Calculated properties

We ran PET-OMAD-S (machine-learned potential) on Zn$_6$Se$_5$Te (P31m) and found that its energy of formation is -0.6 eV per atom. When a neutral Sb-on-Sc antisite in Sc2CrSbO8 (Cmmm) (24-atom cell, from the pure elements) is calculated with r2SCAN+rVV10, the defect formation energy is 3.6 eV. We ran r2SCAN on MgZn3Te4 (Amm2) and found that its lattice constant a is 4.377 Å, its lattice constant b is 8.780 Å and its lattice constant c is 12.43 Å. We ran PET-OMat-S (machine-learned potential) on ScIrCoIn (F$\bar{4}$3m) and found that its lowest optical phonon at the zone centre (negative if imaginary) is 145.3 cm⁻¹. We ran r2SCAN on Cs$_2$Ga$_2$P$_2$O (C2/m) and found that its elastic Debye temperature is 253.5 K. When an In-for-Zn substitution (site 1 of 3) in Cd$_2$HgZn$_3$S$_6$ (P3m1) (1 in 12) is calculated with PBEsol (remark: doubtful: the moment doesn't fit the electron count, so bands are partly filled on this k-mesh), the net spin moment of the cell is 0.555 μB and the largest spin moment on one atom is 0.071 μB. We ran r2SCAN on the (101) surface of MoIr (P4/mmm) (8.9 Å film) and found that its work function is 5.0 eV. When the (100) KCdAs surface (P4/nmm) (4.5 Å film) is calculated with HSE06, the mean distance to the nearest neighbour is 2.825 Å, the distance between the film's outermost nuclei is 3.177 Å and the shortest distance between two atoms is 2.650 Å. We ran PBEsol on a (001) film of LaPtGa2 (about 9 Å thick (on the ordered crystal's own axes)) and found that its work function is 3.9 eV. We ran SevenNet-0 (machine-learned potential) on an Ir-for-Ni substitution in B2 NiAl (Pm$\bar{3}$m) (1 in 16) and found that its substitution energy is -0.5 eV. We ran HSE06 on the (110) surface of Hf2CrRh (P4/mmm) (6.8 Å film) and found that its calculated band gap is 0.0 eV. We ran HSE06 on Ca3Sn5GeP6 (Cm) and found that its calculated band gap is 0.0 eV. When TiV$_3$O$_8$ (Pm) is calculated with LDA, the largest spin moment on one atom is 1.159 μB. When O substituting for N (site 2 of 2) in Sc5ZrN6 (C2/m) (1 in 18) is calculated with r2SCAN, the density of states within about 0.4 eV of the Fermi level is 0.163 states/eV per atom. We ran PBEsol on a neutral As-on-Ga antisite (site 5 of 5) in Ga5AlN5As (Cm) (36-atom cell, from the pure elements) and found that its defect formation energy is 2.5 eV. We ran HSE06 on a neutral At-on-Cd antisite in a sheet of CdAt$_2$ (36-atom cell, At-rich) (remark: doubtful: it includes the strain energy of another functional's geometry) and found that its defect formation energy is 0.2 eV.